Calculated properties

* monoclinic ZrO2 (P21/c, monoclinic), (Mg_Zr–V_O) defect complex, charge -1, spin 1/2, on the O site with 3 Zr at a mean 2.09 Å, about C1 symmetry, nucleus: Zr with 6 O at 2.05 to 2.26 Å, 3.43 Å from the atom with the most spin: HSE06 (remark: not checked against measurements) quadrupolar coupling constant of ⁹¹Zr -44.7 MHz, EFG asymmetry parameter η 0.81